Simulation summary

| formula | space group | case | method | remark | highest-frequency Γ mode without LO–TO splitting [cm-1] |
|---|---|---|---|---|---|
| Zn<sub>2</sub>Cd<sub>4</sub>SeTe<sub>5</sub> | P3m1, trigonal | -3% biaxial strain in the (0001) plane | PBEsol | without LO-TO splitting | 221 |
| CaCu<sub>4</sub>P<sub>2</sub> | R-3m, rhombohedral | - | PBEsol | without LO-TO splitting | 290 |
| Sn<sub>2</sub>CSi<sub>5</sub> | Cmm2, orthorhombic | - | r2SCAN | without LO-TO splitting | 556 |
| CoBiS | Pmn2<sub>1</sub>, orthorhombic | - | LDA | without LO-TO splitting | 354 |
| ZrAgGa<sub>2</sub> | P4/mmm, tetragonal | at 1.5 GPa | HISS | without LO-TO splitting | 233 |
| InGaO<sub>3</sub> | Cmc2<sub>1</sub>, orthorhombic | +0.75% uniaxial strain along [100] | HSE06+D3(BJ) | without LO-TO splitting | 738 |
| TiNbAu | P4/nmm, tetragonal | +1.6% uniaxial strain along [100] | PBEsol | without LO-TO splitting | 246 |
| TiMo<sub>3</sub>C<sub>2</sub>N<sub>2</sub> | I4/mmm, tetragonal | - | PBEsol | without LO-TO splitting | 593 |
| GePbSi<sub>2</sub>C<sub>3</sub>Sn | Cm, monoclinic | - | PET-MAD-S 1.6 (machine-learned potential) | without LO-TO splitting | 736 |
| ScPt2Zn3 | P6/mmm | +1% biaxial strain in the (0001) plane | r2SCAN | without LO-TO splitting | 281 |
| Ga3Al2AsP4 | Imm2 | - | PBEsol | without LO-TO splitting | 453 |
| RbLiHgTe | F-43m | - | PBEsol | without LO-TO splitting | 122 |
| RhNiP | F-43m, cubic | - | r2SCAN | without LO-TO splitting | 343 |
| Cu<sub>4</sub>SnGeS<sub>6</sub> | Cm, monoclinic | - | r2SCAN | without LO-TO splitting | 378 |
| Cs2SrCaH6 | Fm-3m | - | PET-MAD-S 1.6 (machine-learned potential) | without LO-TO splitting | 1234 |
| TiTaMoAl | F-43m | - | EAM (force field) | without LO-TO splitting | 269 |